Computed values

| formula | symmetry | system | theory | remark | result |
|---|---|---|---|---|---|
| BP (space group F-43m) doped with S to 2.7×10²¹ cm⁻³ (6.25% substitution of P) | - | periodic neutral impurities, r2SCAN lattice of the undoped host, spin-orbit coupling neglected | HSE06 on r2SCAN geometries | not checked against measurements | Fermi level position above the CBM (pristine host, same electron density, compensating jellium) 0.486 eV |
| wurtzite BeO | - | diffusion of the Li<sub>Be</sub>-V<sub>Be</sub> complex, path: the lowest for long-range travel within one plane, charge -3 | r2SCAN | the pair may not be bound; a rival form or path lies close; not checked against measurements | minimum eigenvalue of ΔP<sub>ij</sub> = P<sub>ij</sub>(saddle) − ⟨P<sub>ij</sub>(ground state)⟩, averaged over orientations, P being the elastic dipole tensor (positive for expansion) -6.2 eV; middle eigenvalue of ΔP = P<sub>saddle</sub> − ⟨P<sub>ground</sub> state⟩, with ⟨ ⟩ the average over orientations (positive for lattice expansion) -1.6 eV; largest eigenvalue of ΔP<sub>ij</sub> = P<sub>ij</sub>(saddle) − ⟨P<sub>ij</sub>(ground state)⟩ averaged over orientations (positive for lattice expansion) 5.6 eV |
| amorphous In-Ga-Zn oxide (In:Ga:Zn = 1:4:1) | - | Ga atom (bonded to 5 O; 2.42 Å from the defect) at interstitial H (charge -1; as a hydroxyl; nearest metals Ga at 2.4 Å, Ga at 2.5 Å, In at 2.5 Å, Ga at 3.3 Å and Ga at 3.5 Å) | r2SCAN | not checked against measurements; a learned potential made the glass; the structure isn't a minimum in HSE06; metals trap two of the electrons, and in HSE06 such forms are almost never as stable as charge +1; includes a lasting rearrangement of the glass; without the cell's charged background, about 0.2 eV higher per unit of positive charge; with the core hole its sign may differ | initial-state contribution to the Ga 1s binding energy shift from the average over Ga atoms in the defect-free film 0.02 eV; change in the atom's initial-state Ga 1s binding energy on introducing the defect 0.24 eV |
| Cu<sub>2</sub>O | Pn-3m | Zn<sub>Cu</sub>–H<sub>i</sub> complex, lowest-energy configuration for each charge state | r2SCAN | not checked against measurements | Ω<sub>rel</sub> for q = +1 with E<sub>F</sub> at the valence-band maximum 3.8 Å3; relaxation volume ΔV<sub>rel</sub> of the +1 charge state, Fermi energy at the conduction band edge 6.7 Å3 |
| the intermediate in the aqueous cleavage of the Ti-O bond of Ti(OH)2F-OTi(OH)3 (a cluster model of TiO2) by HF with H3O⁺ | - | 3 further explicit waters, etchant at 1 mol/L, its parts already together, a path on which the metal first binds the new group; at this point: with the bond whole and a new group other than water on the metal | ωB97M-V/SMD//B3LYP-D4 | - | Wiberg bond index (WBI) for the Ti-O bond to the departing group 0.77; q<sub>IAO</sub>(central Ti) 1.58 e; IAO charge q(O) of the leaving atom -0.68 e |
| short-circuited Au(001)/PbZr<sub>0.5</sub>Ti<sub>0.5</sub>O<sub>3</sub>(001)/Au(001) capacitor with a tetragonal P4mm film | - | 17 cation planes thick, ending in PbO, ordered alloy, fcc Au strained to fit the film, abrupt single-domain model | TASK on r2SCAN+rVV10 geometries | not checked against measurements | out-of-plane internal field E<sub>int</sub> in the film (positive if parallel to the polarization) -4.1 MV/cm |
| Ge(110):H, one H on each top Ge atom, after substituting Br for 8.8 H per nm² | - | removal of one surface atom as GeBr2(g), simulation cell with a 1.36 nm² cross-section parallel to the surface | HSE06//r2SCAN+rVV10 | not checked against measurements; a rebuilt layer, which a real surface needn't reach; an upper bound | energy of removal at the most favourable site found, using surface ligands where any are needed 2.13 eV |
| α-cristobalite SiO2(101) with 4.9 single silanols per nm² | - | band of the C-C stretch of CH bonded to two C and Ru (mixed with the bend of CH bonded to two C and Ru; the higher in wavenumber of 2 such; 2 modes per cell) at the reacting site before the step O-Ru(C5H5)(CO)2* + H2O → O-Ru(OH)(CO)2* + CpH (earlier: RuCpEt(CO)2 binds at O-H and loses Et as C2H6), 1.6 nm² cell | PBEsol | - | bond length averaged over the stretching bonds 1.431 Å |
| H diffusion along the coincidence interface of Ru(0001) with Ta-terminated WC-type TaN(0001) | - | matched at 16:13 surface cells, rotated by 13.9°, TaN strained by 2.2% and 2.2% | r2SCAN | this method missed its lab check; an idealized interface | E<sub>seg</sub> relative to the most stable bulk Ru site (negative = bound) -0.56 eV |
| bixbyite Y<sub>2</sub>O<sub>3</sub> | - | Ca<sub>Y</sub> center, q = 0, S = 1/2, 6-fold coordinated Y site with a mean O–Y distance of 2.28 Å, approximate C1 symmetry | r2SCAN on HSE06 geometries | a lower, rearranged state exists | net spin magnetization summed over all Ca sites 0.00 electrons; net spin magnetization summed over all O sites 1.03 electrons; net spin magnetization summed over all Y sites -0.03 electrons |
| reaction Rh(acac)(cod)* + H* → Rh(cod)* + Hacac* on Rh(211) | - | Hacac: acetylacetone (enol), acac: acetylacetonate, cod: 1,5-cyclooctadiene | harmonic transition-state theory on optB88-vdW//rev-vdW-DF2 | the same calculation in rev-vdW-DF2 missed its lab check on barriers; a lower path, on which other bonds change too, may exist; the barrier may be far too high, as the path may not begin at the reactant's lowest pose; only an estimate, as no saddle converged | log10 of the forward reaction rate per site in s⁻¹ at unit coverages and 200 °C 5.1; log10 of the forward reaction rate per site in s⁻¹ at unit coverages and 300 °C 6.7; log10 of the forward reaction rate per site in s⁻¹ at unit coverages and 400 °C 7.8; log10 of the reverse rate constant in s⁻¹ at 300 °C, per site at unit coverages 2.7 |
| monoclinic ZrO2 | P21/c | Al on Zr's site next to Y on Zr's site, charge -1, spin 1/2, about C1 symmetry, nucleus: Al with 6 O at 1.86 to 2.12 Å, part of the defect, 1.89 Å from the atom with the most spin | DD-PBE0 on HSE06 geometries | this charge is never the stable one | ²⁷Al nuclear quadrupole coupling constant (NQCC) -3.03 MHz; net unpaired spin inside the atomic Voronoi polyhedron -0.005 electrons |